[TASK] Be2PH (space group P21/c): calculated TASK band gap indirectness (E_dir − Eg) = 0.17 eV
[TASK] rhombohedral SnGeO3 (space group R-3, #148): calculated TASK band gap indirectness (E_dir − Eg) = 0.48 eV
[TASK] ScBr2Cl (space group Immm): calculated TASK band gap indirectness (E_dir − Eg) = 0.10 eV
[TASK] Na2ThAs2 (space group P-3m1): calculated TASK band gap indirectness (E_dir − Eg) = 0.24 eV
[TASK] hexagonal MgC2 (space group P-6m2, #187): calculated TASK band gap indirectness (E_dir − Eg) = 0.17 eV
[TASK] Ga4TeSe3 (space group P3m1): calculated TASK band gap indirectness (E_dir − Eg) = 0.00 eV
[TASK] monoclinic Hf3OS5 (space group Cm, #8): calculated TASK band gap indirectness (E_dir − Eg) = 0.15 eV
[TASK] monoclinic TiNbVO6 (space group Pc, #7): calculated TASK band gap indirectness (E_dir − Eg) = 0.00 eV
[TASK] hexagonal WN2 (space group P-6m2, #187): calculated TASK band gap indirectness (E_dir − Eg) = 0.31 eV
[TASK] monoclinic BeP2 (space group P2_1/c, #14): calculated TASK band gap indirectness (E_dir − Eg) = 0.04 eV
[TASK] tetragonal AuAlS2 (space group I-42d, #122): calculated TASK band gap indirectness (E_dir − Eg) = 0.00 eV
[TASK] tetragonal CaBe2N2 (space group I4/mcm, #140): calculated TASK band gap indirectness (E_dir − Eg) = 0.11 eV
[TASK] c-Zr3N4 (space group I-43d, #220): calculated TASK band gap indirectness (E_dir − Eg) = 0.00 eV
[TASK] trigonal In2AlF9 (space group P321, #150): calculated TASK band gap indirectness (E_dir − Eg) = 0.13 eV
[TASK] trigonal AlSnSbO6 (space group P312, #149): calculated TASK band gap indirectness (E_dir − Eg) = 0.03 eV
[TASK] chalcopyrite CuBTe2: calculated TASK band gap indirectness (E_dir − Eg) = 0.23 eV